Calculations on bcc Mo bicrystal containing interstitial N at an asymmetric Σ75 boundary, (3 -4 0)∥(2 -11 10), misoriented by 52.2° (site at rank 47 of 147 in descending stability according to a machine-learned interatomic potential, solute atoms per area 0.67 nm⁻²) with DFT (r2SCAN) (remark: not checked against measurements) yield an impurity segregation energy from the most stable site in the molybdenum bulk (negative if the impurity is bound) of -1.37 eV.